Task: estimate the r²SCAN+rVV10 result for the etch step *RuO2 + *Cl → RuO2Cl(g) (the Ru is an adatom, and takes Cl from the terrace) on Ru(0001) with 4.0 Cl/nm² on the terrace (cell area 1.01 nm²).
Answer: Ru-Cl distance at the transition state (a bond that the reaction forms) 2.33 Å, Ru-Cl distance at the transition state (a bond that the reaction breaks, shorter of two) 3.29 Å, Ru-Cl distance at the transition state (a bond that the reaction breaks, longer of two) 3.79 Å and lower bound on the transition state's imaginary frequency 65 cm-1